DFT results

| compound | space group | case | theory | calculated electronic band gap [eV] |
|---|---|---|---|---|
| SrCoS2O8 | C2/m | - | hybrid DFT (HSE06) | 4.92 |
| SnNiAuIn | P3m1, trigonal | +1.5% biaxial strain in the (11-20) plane, other dimensions held | r2SCAN+rVV10 | 0.00 |